Computed values

With r2SCAN+rVV10//rev-vdW-DF2, we obtain for RuF5* → RuF4* + F* over Al-terminated RuAl(100) in the presence of 4.7 C2H5 per nm² (1.07 nm² cell) (remark: the same calculation in rev-vdW-DF2 missed its lab check on clean surfaces' barriers; the layer rearranges into a higher form than its reference, and a lower one may exist; it may split as it lands) an activation barrier relative to the adsorbed reactant of 1.02 eV.

With rev-vdW-DF2, we obtain for the reaction Co(Cp)* → Co(cyclo[CCHCHCHCH])* + H* on Co/Si-terminated CoSi2(110) (remark: this method missed its lab check) an activation barrier relative to the adsorbed reactant of 1.02 eV.

Calculations on the reaction Rh(MeCp)(chd)* → Rh(cyclo[CH2CHCHCHCHCH])(MeCp)* + H* on Rh(111) precovered with 7.6 CO per nm² (1.57 nm² cell, chd: 1,3-cyclohexadiene) with rev-vdW-DF2 (remark: this method missed its lab check on clean surfaces' barriers; the barrier may be too high, as the path starts above the reactants' lowest state) yield an activation barrier relative to the adsorbed reactant of 0.81 eV and a difference in gas-referenced transition-state energy between the covered and clean surfaces (covered − clean) of -0.65 eV.

Calculations on the elementary step HCHO* → HCO* + H* on (CH3)3CN-covered Mo(110) with 2.9 preadsorbed (CH3)3CN per nm² (1.75 nm² cell) with RPBE//rev-vdW-DF2 yield an activation barrier relative to the adsorbed reactant of 0.38 eV and a reverse activation barrier from the separately adsorbed products of 0.78 eV.

Calculations on dissociation of adsorbed CH3CHCH3 into CH3CCH3* and H* on Al-terminated Ni2Al3(10-11) with optB88-vdW//rev-vdW-DF2 (remark: the same calculation in rev-vdW-DF2 missed its lab check) yield an activation barrier relative to the adsorbed reactant of 1.35 eV.

Calculations on the reaction ScCp2* → Sc(Cp)* + (Cp)* on Sc/Si-terminated ScSi(010) (axes c < a < b) with optB88-vdW//rev-vdW-DF2 (remark: the same calculation in rev-vdW-DF2 missed its lab check; DFT didn't follow the whole path) yield an activation barrier relative to the adsorbed reactant of 1.18 eV.

Calculations on the reaction SiH2Cl2* → SiHCl2* + H* on Si-terminated MnP-type RhSi(011) (axes b < a < c) precovered with 4.4 PF3 per nm² (1.58 nm² cell) with optB88-vdW//rev-vdW-DF2 (remark: the same calculation in rev-vdW-DF2 missed its lab check on clean surfaces' barriers) yield an activation barrier relative to the adsorbed reactant of 0.52 eV, a reverse activation barrier from the separately adsorbed products of 0.49 eV and an apparent activation energy relative to the gas-phase reactant of 0.06 eV.

Calculations on the reaction HCOOH* → HCOO* + H* on Ru(0001) precovered with 1.3 chd per nm² (1.59 nm² cell, chd: 1,3-cyclohexadiene) with rev-vdW-DF2 (remark: this method missed its lab check on clean surfaces' barriers; the search may have missed a lower arrangement of the layer) yield an activation barrier relative to the adsorbed reactant of 0.16 eV and a reverse activation barrier from the separately adsorbed products of 1.36 eV.

With rev-vdW-DF2, we obtain for the reaction Si2H6* → 2 SiH3* on Si-terminated IrSi(011) (axes b < a < c) precovered with 7.6 Si per nm² (1.57 nm² cell) (remark: this method missed its lab check on clean surfaces' barriers) an activation barrier relative to the adsorbed reactant of 0.71 eV, a reverse activation barrier from the separately adsorbed products of 1.76 eV and an apparent activation energy relative to the gas-phase reactant of 0.26 eV.

With RPBE//rev-vdW-DF2, we obtain for the reaction CH3NH2* → CH3* + NH2* on Al/Cu-terminated θ-CuAl2(101) an activation barrier relative to the adsorbed reactant of 1.84 eV and an apparent activation energy relative to the gas-phase reactant of 1.28 eV.

Calculations on bond scission in adsorbed CH2NH2 yielding CH2NH* + H* on the Ni/Si termination of NiSi(010) (Miller indices for b < a < c) with rev-vdW-DF2 (remark: this method missed its lab check) yield an activation barrier relative to the adsorbed reactant of 0.90 eV.

Calculations on Si2H6* → SiH3SiH2* + H* on Si-terminated C54-TiSi2(111) with 15.4 F/nm² preadsorbed (1.36 nm² cell) with r2SCAN+rVV10//rev-vdW-DF2 (remark: the same calculation in rev-vdW-DF2 missed its lab check on clean surfaces' barriers; the surface itself rearranges; the layer rearranges into a lower form than its reference; it may split as it lands; the layer has a lower arrangement that the search missed; counts from the reactant's rearranged layer; the top may be too high, as its layer is in a higher form than the reactant's; may include a further rebuilding of the surface) yield an activation barrier relative to the adsorbed reactant of 1.48 eV.

With r2SCAN+rVV10//rev-vdW-DF2, we obtain for dissociation of adsorbed CH3NCH2 into CH3NCH* and H* on Al-terminated NiAl(100) (remark: the same calculation in rev-vdW-DF2 missed its lab check) an activation barrier relative to the adsorbed reactant of 0.70 eV and an apparent activation energy relative to the gas-phase reactant of -2.22 eV.

With optB88-vdW//rev-vdW-DF2, we obtain for the cleavage of Si3H8* into SiH3SiHSiH3* and H* on the (100) face of Co/Si-terminated CoSi predosed with 0.6 iPr-dad per square nanometre (1.56 nm² cell, iPr-dad: 1,4-diisopropyl-1,4-diazabutadiene) (remark: the same calculation in rev-vdW-DF2 missed its lab check on clean surfaces' barriers; an adsorbate has partly split; an adsorbed state may be short-lived; it may split as it lands) an activation barrier relative to the adsorbed reactant of 0.32 eV.

Calculations on SiHCl3(ads) → SiHCl2(ads) + Cl(ads) on MoSi2(112) (tetragonal, Si termination, O precoverage 12.1 nm⁻²) (1.24 nm² cell) with r2SCAN+rVV10//rev-vdW-DF2 (remark: the same calculation in rev-vdW-DF2 missed its lab check on clean surfaces' barriers; the surface itself rearranges; the layer has a lower arrangement that the search missed; may include a further rebuilding of the surface; the barrier may be too low, as DFT didn't follow the whole path) yield an activation barrier relative to the adsorbed reactant of 1.39 eV and a reverse activation barrier from the separately adsorbed products of 1.45 eV.

Calculations on cyclo[C(CH3)(NCH3)N(CH3)Si]* → SiN(C(CH3)(NCH3))(CH3)* on Ni(111) with r2SCAN+rVV10//rev-vdW-DF2 (remark: the same calculation in rev-vdW-DF2 missed its lab check; a bond is so stretched that an adsorbate may be little more than its pieces; the saddle has no imaginary mode on a rigid slab) yield an activation barrier relative to the adsorbed reactant of 0.04 eV.

Calculations on the surface reaction AlH(CH3)2(ads) → Al(CH3)2(ads) + H(ads) on Al/Ir-terminated IrAl(110) initially covered with CH2CHCH2 at 2.9 per nm² (1.02 nm² cell) with r2SCAN+rVV10//rev-vdW-DF2 (remark: the same calculation in rev-vdW-DF2 missed its lab check on clean surfaces' barriers; an earlier saddle may be higher) yield an activation barrier relative to the adsorbed reactant of 1.28 eV, a reverse activation barrier from the separately adsorbed products of 1.35 eV and an apparent activation energy relative to the gas-phase reactant of -2.02 eV.

With r2SCAN+rVV10//rev-vdW-DF2, we obtain for dissociation of adsorbed SiClI into SiI* and Cl* on Si-terminated Mo5Si3(110) (remark: the same calculation in rev-vdW-DF2 missed its lab check) an activation barrier relative to the adsorbed reactant of 0.84 eV.

Calculations on the reaction Al(N(CH3)2)(Me-amd)* → Al(Me-amd)* + N(CH3)2* on Al/Cu-terminated η2-CuAl(001) (axes b < c < a) (Me-amd: N,N'-dimethylacetamidinate) with r2SCAN+rVV10//rev-vdW-DF2 (remark: the same calculation in rev-vdW-DF2 missed its lab check; the barrier may be too low, as DFT didn't follow the whole path) yield an activation barrier relative to the adsorbed reactant of 1.58 eV.

Calculations on the dissociation of adsorbed CH3OH into adsorbed CH2OH and H on Ir(211) with 1.6 preadsorbed Cp ligands per nm² (1.82 nm² cell) with r2SCAN+rVV10//rev-vdW-DF2 (remark: the same calculation in rev-vdW-DF2 missed its lab check on clean surfaces' barriers) yield an activation barrier relative to the adsorbed reactant of 0.47 eV, a reverse activation barrier from the separately adsorbed products of 1.34 eV and an apparent activation energy relative to the gas-phase reactant of -0.51 eV.

With r2SCAN+rVV10//rev-vdW-DF2, we obtain for the dissociation step *CHCCHCH2CHC → *CCHCH2CHC + *CH on the (111) facet of Pt (remark: the same calculation in rev-vdW-DF2 missed its lab check; the saddle has no imaginary mode on a rigid slab) an activation barrier relative to the adsorbed reactant of 0.84 eV.

With RPBE//rev-vdW-DF2, we obtain for the reaction Ni(CH2CHCH2)(Cp)* → Ni(CH2CHCH2)* + (Cp)* on Si-terminated NiSi2(111) precovered with 7.8 Cl per nm² (1.15 nm² cell) (remark: the surface itself rearranges; the layer rearranges into a higher form than its reference, and a lower one may exist; DFT didn't follow the whole path) an activation barrier relative to the adsorbed reactant of 4.32 eV and an apparent activation energy relative to the gas-phase reactant of 4.30 eV.

Calculations on Mo(NH2)(PF3)2* dissociation to Mo(PF3)2* + NH2* on β-Mo2N(001) (Mo/N termination) with RPBE//rev-vdW-DF2 yield an activation barrier relative to the adsorbed reactant of 0.76 eV.

With rev-vdW-DF2, we obtain for TiBr4* → TiBr3* + Br* over Al-terminated Al3Ti(110) in the presence of 5.7 C2H5 per nm² (1.4 nm² cell) (remark: this method missed its lab check on clean surfaces' barriers; the barrier may be too high, as the path starts above the reactants' lowest state; the program warned about an electronic state; the layer rearranges into a higher form than its reference, and a lower one may exist; only an estimate, as no saddle converged) an activation barrier relative to the adsorbed reactant of 1.21 eV and an apparent activation energy relative to the gas-phase reactant of 0.82 eV.

With rev-vdW-DF2, we obtain for the reaction Pt(CH3)2(CO)2* → Pt(CH3)(CO)2* + CH3* on Si-terminated PtSi(011) (axes b < a < c) precovered with 3.8 N(CH3)2 per nm² (1.58 nm² cell) (remark: this method missed its lab check on clean surfaces' barriers) an activation barrier relative to the adsorbed reactant of 0.48 eV, an apparent activation energy relative to the gas-phase reactant of -0.25 eV and a difference in gas-referenced transition-state energy between the covered and clean surfaces (covered − clean) of 0.80 eV.

With RPBE//rev-vdW-DF2, we obtain for the reaction Ta(NH2)Cp2* → TaCp2* + NH2* on N-terminated ε-TaN(10-11) an activation barrier relative to the adsorbed reactant of 0.89 eV.

With optB88-vdW//rev-vdW-DF2, we obtain for the step cyclo[C(CH3)(SiCl3)CHCHCHCH]* → cyclo[C(CH3)(SiCl2)CHCHCHCH]* + Cl* on silicon-terminated HfSi(210) (axes b < c < a) (remark: the same calculation in rev-vdW-DF2 missed its lab check) an activation barrier relative to the adsorbed reactant of 0.77 eV and an apparent activation energy relative to the gas-phase reactant of -0.44 eV.

Calculations on the dissociation of adsorbed Si(CH3)3(N(C(CH3)(NCH3))(CH3)) into adsorbed Me-amd and adsorbed Si(CH3)3 on Co(0001) (Me-amd: N,N'-dimethylacetamidinate) with optB88-vdW//rev-vdW-DF2 (remark: the same calculation in rev-vdW-DF2 missed its lab check) yield an activation barrier relative to the adsorbed reactant of 1.01 eV and an apparent activation energy relative to the gas-phase reactant of -0.43 eV.

Calculations on the reaction ZrCpCl* → Zr(Cp)* + Cl* on Al-terminated D023-ZrAl3(110) with rev-vdW-DF2 (remark: this method missed its lab check) yield an activation barrier relative to the adsorbed reactant of 0.53 eV.